DFT results

Y2PCl3 in P4/mmm, neutral P interstitial, 24-atom cell by PBEsol -> mean density of states in a window of roughly ±0.4 eV centred on EF 0.322 states/eV per atom
Ti8Si7Ge in C2/m by LDA -> mean density of states in a window of roughly ±0.4 eV centred on EF 0.606 states/eV per atom
CoIr in P4/mmm by PBEsol -> mean density of states in a window of roughly ±0.4 eV centred on EF 1.314 states/eV per atom, near-EF spin polarization -6.09 %, maximum spin magnetic moment on a single atom 0.984 μ_B
IrRuO4 in Cmmm by LAK -> mean density of states in a window of roughly ±0.4 eV centred on EF 0.466 states/eV per atom
SrAg2 in #74, point defect Zr_Sr, 1 of 8 replaced by PBEsol -> mean density of states in a window of roughly ±0.4 eV centred on EF 0.556 states/eV per atom
TiTaNbC3 in #107 by PBE -> mean density of states in a window of roughly ±0.4 eV centred on EF 0.315 states/eV per atom
Fe2TeO6 in P42/mnm, Se substituting for Te, 1 in 4 by r2SCAN (remark: not the ground state) -> mean density of states in a window of roughly ±0.4 eV centred on EF 0.071 states/eV per atom, near-EF spin polarization 3.08 %, cell spin magnetic moment 40 μ_B, maximum spin magnetic moment on a single atom 3.964 μ_B
TaMoS2Se2 in P3m1 by LDA (remark: doubtful) -> mean density of states in a window of roughly ±0.4 eV centred on EF 0.357 states/eV per atom